Calculated properties

Hf3CoIrCuInSb2 in Pm by r2SCAN → computed band gap 0.0 eV
NiBaO2 in Cmcm, No. 63 by r2SCAN+rVV10 → ρ 6.13 g cm⁻³, energy above the convex hull of competing phases -68 meV per atom, cohesive energy 5.32 eV per atom
Ca7Mn8AsTe8O48 in P1 by r2SCAN+U → atomic volume 12 Å³/atom
VP2 in I4/mcm, (110) surface by r2SCAN → specific surface energy 1.2 J/m^2
TiCoGa5 in P4/mbm by r2SCAN → bulk modulus 106 GPa
TiSmO2N in Pmn21, No. 31 by HSE06 (remark: 4f levels left out) → computed band gap 2.7 eV
VK2SbS5 in Pnma, No. 62 by r2SCAN+rVV10 → magnetization M 0.0 μB/atom
Li2NiGe in F-43m by r2SCAN → bulk modulus 83 GPa
Al4ThC4 in P4/n, No. 85 by r2SCAN → ρ 5.71 g cm⁻³, cohesive energy 5.98 eV per atom
Al4Fe5O2N3 in P-4m2, No. 115 by r2SCAN → ρ 4.75 g cm⁻³, energy above the convex hull of competing phases 151 meV per atom, cohesive energy 5.40 eV per atom, N(E_F) 0.21 per eV per atom
HgCd2Se2S in Cmc21 by HSE06 → computed band gap 1.2 eV
Zr4HgN3 in P63/mmc, No. 194, (10-12) facet by r2SCAN → specific surface energy 1.8 J/m^2
Ir2LuB2 in I4/mmm, No. 139, (001) facet, another cut of the same face by PBEsol → specific surface energy 2.1 J/m^2
Sr3SO4F4 in Pmma, No. 51, (011) facet by r2SCAN → specific surface energy 0.5 J/m^2
Ir2Sb3As3 in R-3, No. 148 by HSE06 → computed band gap 0.7 eV
ZnNb3 in P4/nmm, No. 129 by r2SCAN → E_form 0.0 eV per atom